With HSE06 ΔSCF on r²SCAN geometries, we obtain for the O atom (of those within 4 Å) whose 1s level changes most at an O vacancy holding one H (charge -1; with two electrons trapped on metals) in InGaZnO4 (amorphous, low density, 5.24 g/cm³) (remark: not checked against measurements; a learned potential made the glass; some sites may ionize in a larger cell; some sites include a lasting rearrangement of the glass; most sites are probably less stable than at charge +1) a 1σ of the O 1s CLS (N = 24 sites) of 0.43 eV. With LAK ΔSCF on r²SCAN geometries, we obtain for a hydroxyl's O at interstitial H (charge +1) in amorphous mixed oxide of indium, gallium and zinc in the atomic proportions 2:2:1 (remark: a learned potential made the glass; some sites include a lasting rearrangement of the glass) a 1σ of the O 1s CLS (N = 32 sites) of 0.36 eV. With r²SCAN ΔSCF, we obtain for the O atom (of those within 4 Å) whose 1s level changes most at an O vacancy (charge +2) in amorphous In-Ga oxide (In:Ga = 1:1) (remark: not checked against measurements; a learned potential made the glass; some sites include a lasting rearrangement of the glass) a 1σ of the O 1s CLS (N = 16 sites) of 0.57 eV. Calculations on a hydroxyl's O at interstitial H (charge +1) in amorphous mixed oxide of indium, gallium and zinc in the atomic proportions 1:1:4 with HSE06 ΔSCF on r²SCAN geometries (remark: a learned potential made the glass; some sites include a lasting rearrangement of the glass) yield a 1σ of the O 1s CLS (N = 15 sites) of 0.50 eV. With LAK ΔSCF on r²SCAN geometries, we obtain for a hydroxyl's O at interstitial H (charge +1) in amorphous In-Ga-Zn oxide (In:Ga:Zn = 1:1:2) (remark: a learned potential made the glass; some sites include a lasting rearrangement of the glass) a 1σ of the O 1s CLS (N = 23 sites) of 0.38 eV. With HSE06 ΔSCF on r²SCAN geometries, we obtain for the O atom (of those within 4 Å) whose 1s level changes most at an O vacancy holding one H (charge +1) in amorphous indium gallium oxide with an atomic In:Ga ratio of 1:5 (remark: not checked against measurements; a learned potential made the glass; some sites include a lasting rearrangement of the glass) a 1σ of the O 1s CLS (N = 6 sites) of 0.41 eV. Calculations on a hydroxyl's O at an O vacancy holding two H (charge +2) in amorphous In-Ga-Zn oxide (In:Ga:Zn = 3:1:2) with HSE06 ΔSCF on r²SCAN geometries (remark: a learned potential made the glass; some sites include a lasting rearrangement of the glass) yield a 1σ of the O 1s CLS (N = 5 sites) of 0.41 eV. Calculations on a hydroxyl's O at interstitial H (charge +1) in amorphous gallium zinc oxide with an atomic Ga:Zn ratio of 2:1 with r²SCAN ΔSCF (remark: a learned potential made the glass; some sites include a lasting rearrangement of the glass) yield a 1σ of the O 1s CLS (N = 6 sites) of 0.34 eV. With LAK ΔSCF on r²SCAN geometries, we obtain for the O atom (of those within 4 Å) whose 1s level changes most at an O vacancy (charge +2) in amorphous mixed oxide of indium, gallium and zinc in the atomic proportions 1:3:2 (remark: not checked against measurements; a learned potential made the glass; some sites include a lasting rearrangement of the glass) a 1σ of the O 1s CLS (N = 19 sites) of 0.48 eV. With HSE06 ΔSCF on r²SCAN geometries, we obtain for the O atom (of those within 4 Å) whose 1s level changes most at an O vacancy (charge +2) in non-crystalline Ga2O3 (remark: not checked against measurements; a learned potential made the glass; some sites aren't minima in HSE06; some sites include a lasting rearrangement of the glass) a 1σ of the O 1s CLS (N = 16 sites) of 0.26 eV. Calculations on the O atom (of those within 4 Å) whose 1s level changes most at an O vacancy holding one H (charge +1) in amorphous mixed oxide of indium, gallium and zinc in the atomic proportions 2:1:2 with LAK ΔSCF on r²SCAN geometries (remark: not checked against measurements; a learned potential made the glass; some sites include a lasting rearrangement of the glass) yield a 1σ of the O 1s CLS (N = 12 sites) of 0.36 eV. Calculations on a hydroxyl's O at interstitial H (charge -1; with two electrons trapped on metals) in amorphous mixed oxide of indium, gallium and zinc in the atomic proportions 5:1:6 with r²SCAN ΔSCF (remark: a learned potential made the glass; most sites may ionize in a larger cell; some sites aren't minima in HSE06; most sites include a lasting rearrangement of the glass; most sites are probably less stable than at charge +1) yield a 1σ of the O 1s CLS (N = 16 sites) of 0.59 eV. Calculations on the O atom (of those within 4 Å) whose 1s level changes most at interstitial H (charge -1) in amorphous indium gallium oxide with an atomic In:Ga ratio of 1:2 with LAK ΔSCF on r²SCAN geometries (remark: not checked against measurements; a learned potential made the glass; some sites include a lasting rearrangement of the glass; most sites probably have a lower form) yield a 1σ of the O 1s CLS (N = 8 sites) of 0.56 eV. With HSE06 ΔSCF on r²SCAN geometries, we obtain for a hydroxyl's O at an O vacancy holding two H (charge +2) in amorphous mixed oxide of indium, gallium and zinc in the atomic proportions 4:2:3 (remark: a learned potential made the glass) a 1σ of the O 1s CLS (N = 6 sites) of 0.33 eV. With r²SCAN ΔSCF, we obtain for the O atom (of those within 4 Å) whose 1s level changes most at interstitial H (charge -1) in amorphous In-Zn oxide (In:Zn = 5:1) (remark: not checked against measurements; a learned potential made the glass; some sites include a lasting rearrangement of the glass; most sites probably have a lower form) a 1σ of the O 1s CLS (N = 8 sites) of 0.29 eV.